First-principles data

We ran r²SCAN on Al2O3 (space group P-31c, No. 163) and found that its avg. Bader charge (Al) is 2.59 e and its avg. Bader charge (O) is -1.72 e.
We ran r²SCAN + spin-orbit coupling on ordered Mg0.5Zn0.5S (space group P-4m2, No. 115) and found that its bandgap (r2SCAN, SOC included) is 3.20 eV.
We ran r²SCAN on tin-119 Mössbauer spectra of ScMgSn2 (space group P4/mmm, No. 123) and found that its Sn Mössbauer shift δ (w.r.t. CaSnO3 or SnO2) is 2.20 mm/s, its tin quadrupole splitting Δ is 1.45 mm/s, its principal EFG component Vzz at the Sn site is -16.0 ×10²¹ V/m² and its Sn-site field-gradient asymmetry parameter is 0.78.
We ran r²SCAN on Bi2AuO5 (space group P4/ncc, No. 130) and found that its DOS at the Fermi level (SOC included) is 0.44 per eV per atom.
We ran r²SCAN+U on CaY2VO6 (space group P1, No. 1) and found that its net magnetic moment μ is 0.1 μ_B/atom.
We ran r²SCAN on NaOH (space group Pbcm) and found that its density of states effective mass for electrons is 0.46 m_0, its 300 K effective density of conduction-band states NC is 7.8e+18 cm⁻³, its energy offset of the second conduction band from the first is 2.61 eV, its valence-band hole effective mass is 1.9 m_0, its mh* (DOS) is 2.9 m_0 and its effective density of states at the valence band edge at 300 K is 1.2e+20 cm⁻³.
When ZrTi4N6 (space group Cmcm) is calculated with r²SCAN, the plasma energy is 3.13 eV, the rms Fermi velocity ⟨v_F²⟩^(1/2) is 3.26 ×10⁵ m/s, the ρ0λ product is 18.3 ×10⁻¹⁶ Ω m², the smallest principal plasma frequency is 1.79 eV, the largest principal value of ωp is 4.12 eV and the ρ0λ along the best axis is 12.0 ×10⁻¹⁶ Ω m².
We ran r²SCAN+U on RbNiPuBr6 (space group P-31c, No. 163) and found that its Ni-projected spin moment magnitude from a calculation with spin-orbit coupling is 1.65 μB and its Pu-projected spin moment magnitude from a calculation with spin-orbit coupling is 4.64 μB.